monoclinic IrPt$_{2}$Ge$_{4}$ [C2/m], Mössbauer hyperfine parameters of 193Ir by r²SCAN -> Ir Mössbauer isomer shift with respect to iridium metal -0.29 mm/s
orthorhombic CoRu$_{4}$Ir [Amm2], Mössbauer hyperfine parameters of 193Ir by r²SCAN -> Ir Mössbauer isomer shift with respect to iridium metal 1.04 mm/s
rhombohedral Mg$_{16}$IrAl$_{12}$ [R3m], Mössbauer hyperfine parameters of 193Ir by r²SCAN -> Ir Mössbauer isomer shift with respect to iridium metal 0.26 mm/s
orthorhombic CoIrPd [Pmmn], Mössbauer hyperfine parameters of 193Ir by r²SCAN -> Ir Mössbauer isomer shift with respect to iridium metal 0.53 mm/s
Mg8Ir2Cu [C2/m], 193Ir Mössbauer spectrum by r²SCAN -> Ir Mössbauer isomer shift with respect to iridium metal 0.68 mm/s
Al$_{4}$Co$_{2}$IrNi [#166], 193Ir Mössbauer parameters by r²SCAN -> Ir Mössbauer isomer shift with respect to iridium metal 0.46 mm/s
hexagonal Sc$_{3}$Zr$_{3}$IrTe$_{2}$ [P$\bar{6}$2m], Mössbauer hyperfine parameters of 193Ir by r²SCAN -> Ir Mössbauer isomer shift with respect to iridium metal 2.49 mm/s
tetragonal ScNi$_{2}$IrB [P4/mmm], Mössbauer hyperfine parameters of 193Ir by r²SCAN -> Ir Mössbauer isomer shift with respect to iridium metal 0.83 mm/s
Nb2IrPd2 [Immm], 193Ir Mössbauer spectrum by r²SCAN -> Ir Mössbauer isomer shift with respect to iridium metal 1.15 mm/s
tetragonal CaMg$_{8}$Ir$_{4}$ [I4/mmm], Mössbauer hyperfine parameters of 193Ir by r²SCAN -> Ir Mössbauer isomer shift with respect to iridium metal 0.39 mm/s
rhombohedral Rh$_{2}$IrIn$_{4}$ [R$\bar{3}$m], Mössbauer hyperfine parameters of 193Ir by r²SCAN -> Ir Mössbauer isomer shift with respect to iridium metal -1.74 mm/s
monoclinic Ag$_{3}$IrBr$_{7}$ [Cm], Mössbauer hyperfine parameters of 193Ir by r²SCAN+rVV10 -> Ir Mössbauer isomer shift with respect to iridium metal -1.66 mm/s
cubic ScZrIrZn [F$\bar{4}$3m], Mössbauer hyperfine parameters of 193Ir by r²SCAN -> Ir Mössbauer isomer shift with respect to iridium metal 1.78 mm/s, Ir Mössbauer ΔE$_{Q}$ 0.00 mm/s
hexagonal Y$_{2}$IrGa$_{3}$ [P6$_{3}$/mmc], Mössbauer hyperfine parameters of 193Ir by r²SCAN -> Ir Mössbauer isomer shift with respect to iridium metal -0.07 mm/s
tetragonal Ta$_{2}$MoIr [P4/mmm], Mössbauer hyperfine parameters of 193Ir by r²SCAN -> Ir Mössbauer isomer shift with respect to iridium metal 1.37 mm/s
PdRhIrS4 [Imma], recoil-free γ-ray resonance absorption by iridium-193 by r²SCAN -> Ir Mössbauer isomer shift with respect to iridium metal -0.32 mm/s